{"formula": "monoclinic ZrO2", "case": "H_i-Hf_Zr complex, charge +1, C1 symmetry", "xc": "HSE06 at r2SCAN's lattice", "bond length H-O (at the defect) [Å]": 0.975, "distance H···O (to the nearest acceptor that the defect's H faces) [Å]": 1.94}
{"formula": "alpha-quartz SiO2", "case": "H_i-Hf_Si complex, charge +1, C1 symmetry", "xc": "PBEsol at r2SCAN's lattice", "remark": "further local modes may be missing", "bond length H-O (at the defect) [Å]": 1.027, "distance H···O (to the nearest acceptor that the defect's H faces) [Å]": 1.715}
{"formula": "wurtzite ZnO", "sg": "P63mc", "case": "Cu on Zn's site next to interstitial H, charge 0, Cs symmetry", "xc": "RPBE at r2SCAN's lattice", "bond length H-O (at the defect) [Å]": 0.991, "distance H···O (to the nearest acceptor that the defect's H faces) [Å]": 2.245}
{"formula": "ordered Hf0.5Zr0.5O2", "sg": "Pc, #7", "case": "H_i-Sc_Hf complex, polar orthorhombic phase, Hf and Zr in alternate (001) planes, charge +1, C1 symmetry", "xc": "PBEsol at r2SCAN's lattice", "bond length H-O (at the defect) [Å]": 0.995, "distance H···O (to the nearest acceptor that the defect's H faces) [Å]": 1.82}
{"formula": "InGaZnO4", "sg": "P2/m, #10", "case": "H_i-V_Zn complex, Ga and Zn ordered in rows, charge -1, Cs symmetry", "xc": "RPBE at r2SCAN's lattice", "bond length H-O (at the defect) [Å]": 0.986, "distance H···O (to the nearest acceptor that the defect's H faces) [Å]": 2.237}
{"formula": "monoclinic HfO2", "case": "H_i-Zr_Hf complex, charge +1, C1 symmetry", "xc": "RPBE at r2SCAN's lattice", "bond length H-O (at the defect) [Å]": 0.984, "distance H···O (to the nearest acceptor that the defect's H faces) [Å]": 1.929}
{"formula": "β-Ga2O3", "sg": "C2/m, #12", "case": "H_i-C_O complex, charge +1, at a 3-fold site of O, C1 symmetry", "xc": "PBEsol at r2SCAN's lattice", "bond length H-O (at the defect, 80-site cell, one k-point) [Å]": 1.087, "distance H···O (to the nearest acceptor that the defect's H faces, 80-site cell, one k-point) [Å]": 1.379, "bond length C-O (at the defect, 80-site cell, one k-point) [Å]": 1.567}
{"formula": "HfSiO4", "sg": "I41/amd", "case": "vacancy of Hf next to interstitial H, charge -3, C1 symmetry", "xc": "PBEsol at r2SCAN's lattice", "bond length H-O (at the defect) [Å]": 0.994, "distance H···O (to the nearest acceptor that the defect's H faces) [Å]": 2.1}